β-Si3N4(0001) functionalized with NH2 at 6.0/nm² and NH at 6.0/nm², band of the antisymmetric Hf-N stretch of NH2 bonded to Hf (2 modes per cell) at the reacting site after the step N-HfCl(NH2)2* + NH3 → N-Hf(NH2)3* + HCl (earlier: HfCl4 binds at N-H and loses Cl as HCl, then NH3 replaces the grafted group's Cl with NH2, releasing HCl (twice)), cell area 1.5 nm²
functional: GGA-PBEsol
remark: not checked against measurements; the product may have lower forms; less sure, as it couples to atoms that were held; rough, from few k-points
IR intensity per cell summed over both in-plane directions: 37 km/mol

non-crystalline As2Se3, reaction As-As + HCl → As-Cl + H-As of one molecule with one As-As bond, at one 2.52 Å bond picked as typical, with the attacked As bonded to 2 Se and 1 As, and the leaving As to 2 Se and 1 As at angles of 93° and 106° to the bond, with the molecule beside it, before it reacts
functional: r2SCAN+rVV10
remark: a learned potential made the glass
Bader charge on the attacked As atom: 0.33 e
QTAIM charge of the leaving As atom: 0.30 e
Bader charge of the molecule-derived Cl: -0.43 e
atoms-in-molecules (AIM) net charge of the transferred hydrogen: 0.32 e

gaseous NiCpBr
functional: ωB97M-V//ωB97X-D3(BJ)
2S + 1 of the lowest-energy spin state: 3

amorphous In-Zn-O with In:Zn = 5:1, Zn atom (bonded to 5 O; to 4 O without the defect; 2.25 Å from the defect) at an O vacancy (charge +2; the missing O was bonded to 2 In and 1 Zn; nearest metals Zn at 2.3 Å, In at 2.3 Å, In at 2.5 Å, Zn at 3.0 Å and Zn at 3.1 Å)
functional: HSE06 on r2SCAN geometries
remark: such values missed their lab check; a learned potential made the glass
⁶⁷Zn NMR quadrupolar coupling parameter C_Q: 27.7 MHz